[r2SCAN+rVV10 shifted to the HSE06 gap] cesium strontium protactinium selenide Cs₂SrPaSe₄ (space group P2/m, #10): calculated offset of the absorption onset above the band gap = 0.31 eV, photon energy hν at the 10 per micron onset of direct absorption = 4.32 eV, α at 589 nm (direct transitions only) = 0.00 per μm, limiting efficiency of a 0.5-micrometre-thick solar cell based on the direct absorption spectrum = 8.3 %
[HSE06] francium radium zinc fluoride FrRa₂Zn₂F₉ (space group R3m, #160): calculated electronic band gap = 7.0 eV
[r2SCAN] K2Pt (space group Fm-3m): elastic stiffness constant C11 = 30.0 GPa, elastic stiffness constant C12 = 10.5 GPa, elastic stiffness constant C44 = 6.7 GPa
[r2SCAN] VFeIr6 (space group P4/mmm): ρλ along the worst axis = 11.7 ×10⁻¹⁶ Ω m²
[r2SCAN] RbNaF2 (space group P4/nmm): magnitude of e²qQ/h at the Na site = 1.48 MHz, highest pure quadrupole resonance frequency of sodium = 0.739 MHz
[r2SCAN] Li4Hg4In3 (space group P2/m): shortest Li–Hg distance = 2.79 Å, shortest Hg–In distance = 2.95 Å
[r2SCAN+U] lanthanum uranium oxide La₂U₂O₇ (space group Fd3̄m, #227): shortest U–O distance = 2.25 Å, shortest La–O distance = 2.43 Å
[r2SCAN] barium copper magnesium fluoride BaCuMgF₇ (space group P2₁/c, #14): elastic stiffness constant C44 = 37.1 GPa, elastic stiffness constant C55 = 37.6 GPa, elastic stiffness constant C66 = 42.5 GPa, elastic stiffness constant C15 = 9.4 GPa, elastic stiffness constant C25 = -5.5 GPa, elastic stiffness constant C35 = 6.1 GPa